First-principles data

Compound & Symmetry & Case & Theory & Remark & Result \\
\hline
Ir(111) under 3% of biaxial compression & - & - & RPBE & - & workfunction 5.35 eV \\
m-HfO$_2$ (111) slab in vacuum (P21/c, 8 cation layers) & - & bare & one-shot HSE06 on r2SCAN+rVV10 orbitals and geometries & not checked against measurements; the k-mesh can miss a band edge & ionisation energy I (mean of top and bottom faces) 7.93 eV; E$_{vac}$ − E$_{CBM}$ averaged over both faces 2.30 eV; calculated E$_{gap}$ (counting any surface states) 5.63 eV \\
gas-phase reaction ZnMe(iBu) → ZnHMe + Me2C=CH2 & - & - & r2SCAN-D4//PBE0-D3(BJ) & not checked against measurements & one-step enthalpy of the transition state relative to the reactants at 298 K 158.6 kJ/mol \\
the reaction SiH2Cl* → SiH2* + Cl* on Si-terminated MnP-type RhSi(011) (axes b < a < c) & - & - & harmonic transition-state theory on optB88-vdW//rev-vdW-DF2 & the same calculation in rev-vdW-DF2 missed its lab check on barriers & log10 of the forward rate coefficient in s⁻¹ at 200 °C 12.1; log10 of the forward rate coefficient in s⁻¹ at 300 °C 12.3; log10 of the forward rate coefficient in s⁻¹ at 400 °C 12.4; log10 of the reverse reaction rate per site in s⁻¹ at unit coverages and 300 °C 9.9 \\
Σ5 (310)[001] symmetric tilt coincidence-site-lattice boundary in CsCl-type IrAl with Si occupying the Ir site & - & one solute atom per 0.85 nm² & RPBE & not checked against measurements; the solute relaxes over 1 Å off that site & E$_{seg}$,min (from a substitutional site in bulk IrAl, negative if bound) -2.23 eV \\
zinc blende AlAs & F-43m & Ta$_{i}$ center & DD-RSH-CAM & - & shortest Ta–Al bond length, q = +2 2.67 Å; shortest Ta–Al bond length, q = +1 2.56 Å; shortest Ta–Al bond length, q = 0 2.55 Å; shortest Ta–Al bond length, q = -1 2.54 Å \\
MgAl2O4 spinel & Fd-3m & C on O's site & hybrid DFT (HSE06) & - & PL band width W(300 K) for hole capture by the -1 state 0.77 eV \\
amorphous SiO2 with 4.1 OH per nm² & - & reaction O-SiMe(OMe)2* + H2O → O-SiMe(OH)(OMe)* + MeOH (co-reactant's ligand exchange; following O-H* + SiMe(OMe)3 → O-SiMe(OMe)2* + MeOH; the grafted Si is bonded to one O of the surface), 1.45 nm² cell & r2SCAN+rVV10 & one patch of a glass that a learned potential made & zero-point vibrational contribution to the activation energy out of the adsorbed precursor state -0.05 eV; zero-point correction to E$_{TS}$, with the separated reactants as the zero of energy 0.05 eV; change in zero-point energy on adsorption, before reaction 0.10 eV; ΔE$_{ZPE}$ of the overall reaction, from separated reactants to separated products 0.05 eV \\
AlI3 adsorbed on Al-terminated θ-CuAl2(001) precovered with 3.8 (Cp) per nm² & - & 1.83 nm² cell & r2SCAN+rVV10//rev-vdW-DF2 & the same calculation in rev-vdW-DF2 missed its lab check on clean surfaces; the surface itself rearranges; an adsorbed state may be short-lived; the search may have missed a lower arrangement of the layer; the clean surface's cell may differ in width; it binds differently on the clean surface & change in adsorbate binding energy from the clean surface (positive = weakened, negative = strengthened) 0.57 eV \\
Se + In system (two neutral atoms in free space) & - & lowest electronic state found, spin-unrestricted & scalar-relativistic r2SCAN & - & ⟨S²⟩ value at R = 0.8 Å 0.75; ⟨S²⟩ value at R = 0.9 Å 0.75; ⟨S²⟩ value at R = 1 Å 0.75; ⟨S²⟩ value at R = 1.1 Å 0.75; ⟨S²⟩ value at R = 1.2 Å 0.75; ⟨S²⟩ value at R = 1.3 Å 0.75 \\
3C-SiC crystal (F-43m) with 1.5×10²¹ antimony atoms per cubic centimeter incorporated on 3.12% of its silicon sites & - & periodic array of neutral dopants, at the undoped r2SCAN lattice, no spin-orbit coupling & LAK on r2SCAN geometries & not checked against measurements & calculated E$_C$ − E$_V$ of the undoped host 2.134 eV \\
Gd-doped tetragonal (P42/nmc) Hf$_{0.5}$Zr$_{0.5}$O$_2$ with Gd on 12.5% of cation sites and compensating vacancies on 3.12% of O sites & - & clamped to the polar phase's (111) plane at 0% biaxial strain, in its own lowest orientation, one quasi-random Hf14Zr14Gd4O62 cell & r2SCAN+rVV10 & the tetragonal cell is distorted, and is tetragonal only on average; nearer to cubic than to tetragonal & mean Z* of Gd 4.05 e; mean Z* of Hf 5.24 e; mean Z* of Zr 5.34 e; mean Z* of O -2.65 e \\
the gas-phase protolysis BCl3 + N2H4 → BCl2NHNH2 + HCl & - & - & CCSD(T)//ωB97X-D3(BJ) & - & ΔH$_{rxn}$ at 298 K -63.6 kJ/mol \\
missing O atom with 2 H atoms added, near the boundary of amorphous HfO$_2$ on amorphous SiO$_2$ & - & 0.3 Å into the amorphous HfO2 from interface 1 & hybrid DFT (HSE06) & one site in one model; the passivant doesn't stay bonded at the defect; this method missed its lab check & isotropic 177Hf hyperfine splitting constant of the atom bearing the most spin density, in the +3 charge state 106.8 MHz \\
NO adsorbed on TiN(111) terminated by a complete O layer on the sites of the next N layer & - & coverage 1.08 per nm², intact & r2SCAN+rVV10 & not checked against measurements; an idealized termination; a bond of the surface opens & adsorption energy, defined as E(adsorbate/surface) − E(surface) − E(free adsorbate) -1.04 eV \\
missing O atom near the interface of amorphous Al$_2$O$_3$ with amorphous InGaZnO$_4$ & - & 5.1 Å into the amorphous Al2O3 from interface 1, at a site bonded to 4 Al & hybrid DFT (HSE06) & one site in one model; one charge is only metastable; a nearby site is lower; a lower state of another sort isn't counted; a lower structure may be missing; this method missed its lab check & thermodynamic transition level ε(+2/0) relative to the valence band maximum of amorphous Al$_2$O$_3$ 3.25 eV; E$_C$ − E$_t$ (+2/0, a-Al$_2$O$_3$) 2.19 eV \\